Computed values

At the ωB97X-D3(BJ) level, the gas-phase ligand exchange SiF4 + BBr3 → SiBrF3 + BBr2F shows a Si-Br distance (new bond in the first product) of 2.16 Å, a Si-Br Mayer bond order (new bond in the first product) of 1.27, a Hirshfeld charge on the Si in the first product of 0.56 e, a B-F distance (new bond in the second product) of 1.31 Å, a B-F Mayer bond order (new bond in the second product) of 1.29 and a Hirshfeld charge on the B in the second product of 0.20 e.
According to ωB97X-D3(BJ), the gas-phase TS for protolytic formation of SiI4 from SiBrI3 and HI with release of HBr (singlet PES) has a Si-Br distance (breaking bond) of 2.48 Å, a Si-Br Mayer bond order (breaking bond) of 0.69, a H-I distance (breaking bond) of 2.07 Å, a H-I Mayer bond order (breaking bond) of 0.31, a Si-I distance (forming bond) of 2.73 Å and a Si-I Mayer bond order (forming bond) of 0.72.